Task: estimate the PET-MAD-S 1.6 (machine-learned potential) result for ZrTlCsF6 [P312, #149].
Answer: formation energy from the elements -3.41 eV/atom

Task: estimate the r2SCAN+SOC result for ZnFr2F5 [P4/mmm, #123] (-1% uniaxial strain along [110]) (remark: doubtful: the average over energy may be far from the value at the Fermi level itself, and can even change the other way).
Answer: DOS within ~0.2 eV of E_F 0.887 states/eV per atom